Computed values

compound	symmetry	system	method	remark	result
AlN	-	C(N)-Mg(Al) associate, charge 0, spin 1, about Cs symmetry, nucleus: N with 4 Al at 1.88 to 1.90 Å, 2.97 Å from the atom with the most spin, mean of 2 alike	r2SCAN on HSE06 geometries	the ground state is unsure; the sign means little, as η is near 1	quadrupole coupling eQVzz/h of ¹⁴N 0.26 MHz
wurtzite GaN	P63mc	In on Ga's site next to a vacancy of Ga, charge -1, spin 1, about Cs symmetry, nucleus: N with 3 Ga at 1.92 to 1.93 Å, with the most spin, mean of 2 alike	r2SCAN on HSE06 geometries	-	quadrupole coupling eQVzz/h of ¹⁴N 3.50 MHz; net spin on the atom (in its Voronoi cell) 0.776 electrons